V2OTe2 [I4/mmm] by r²SCAN+rVV10 -> rigidity modulus 30 GPa, Young's modulus 73 GPa
Heusler InNi₂Sc by r2SCAN -> rigidity modulus 59 GPa, Young's modulus 155 GPa
CdAs [#136] by r²SCAN+rVV10 -> rigidity modulus 21 GPa, Young's modulus 56 GPa
Ga₇Hf₂ [#123] by PBE -> rigidity modulus 33 GPa, Young's modulus 89 GPa
AlBO₃ [#182] by r2SCAN -> rigidity modulus 142.7 GPa, Young's modulus 351 GPa
BiCdSrNa [#216] by r2SCAN -> rigidity modulus 15.1 GPa, Young's modulus 38 GPa
LiHfIrSn [F-43m] by r2SCAN -> rigidity modulus 82 GPa, Young's modulus 210 GPa
IrO₂ [#136] by r2SCAN -> rigidity modulus 108.5 GPa, Young's modulus 290 GPa
Ni₃Co₄Tm₃B₂ [#12] by PBE -> rigidity modulus 76 GPa, Young's modulus 196 GPa
Rh₃Er₂Si [#166], treated as non-magnetic by PBE -> rigidity modulus 58 GPa, Young's modulus 154 GPa
W₅Ta₂C₂ [#139] by r2SCAN -> rigidity modulus 159 GPa, Young's modulus 409 GPa
Ni₃Sr₂Na [#194] by r2SCAN -> rigidity modulus 13 GPa, Young's modulus 34 GPa